Simulation summary

Within DFT (r2SCAN), W4PtGaS8 [F-43m] is found to have a G_H of 15.63 GPa, an E_VRH of 45.17 GPa, a stiffness matrix element C11 of 142.4 GPa, a stiffness matrix element C12 of 133.1 GPa, a stiffness matrix element C44 of 33.00 GPa and a Poisson's ratio (Voigt–Reuss–Hill average) of 0.445.

NiFe2TiO6 [R3] was studied in rigid-ion Morse (force field), where its volume equals 9.9 Å^3/atom.

PtCoAl [C2/m] was studied in MACE-MPA-0 (machine-learned potential), where its bulk modulus B_0 equals 192 GPa.

Ni3AgIn4 [Im-3m] was studied in DFT (r2SCAN), where its density of electronic states g(E) within roughly 0.2 eV on either side of the Fermi level equals 0.365 states/eV per atom.

Sc2Sb2Se3Te3 [Pm] (2 GPa) was studied in r2SCAN+D3(BJ), where its volume equals 26.7 Å^3/atom.

Within hybrid DFT (HSE06), La2PbTiO6 [R3] is found to have a ΔH_f of -2.95 eV/atom.

RbK4CuAs2 [R-3m] was studied in hybrid DFT (HSE06), where its bulk modulus B_0 equals 18 GPa.

LaMn2Si2C [P4/mmm] (in the ferromagnetic phase) was studied in DFT-PBEsol, where its volume equals 13.6 Å^3/atom.

Cu3BiTe4 [I-42m] was studied in DFT (r2SCAN), where its volume equals 28.6 Å^3/atom.

ordered W0.75Mo0.25O3 [I4mm] (under uniaxial strain of +2.4% in the [100] direction, other dimensions fixed) was studied in evGW0@r2SCAN, where its onset energy of strong light absorption (abs. coeff. 10/μm) equals 2.329 eV, its spectral reflectance at 589 nm equals 25.12 %, its index of refraction n for 589 nm light equals 2.998, its index of refraction n for 193 nm light equals 1.252 and its extinction coefficient κ (λ = 193 nm) equals 1.210.

WO3 [Pbcn] (-2% biaxial strain in the (001) plane) was studied in HSEsol (remark: doubtful), where its hole effective mass (harmonic mean over directions) equals 1.537 m_0.

Within DFT-PBEsol, MnBi2O6 [P-31m] (keeping the MgBi2O6 lattice) is found to have a density of electronic states g(E) within roughly 0.2 eV on either side of the Fermi level of 0.579 states/eV per atom, a spin polarization near E_F of 33.57 % and a max. atomic spin moment m_s of 2.149 μ_B.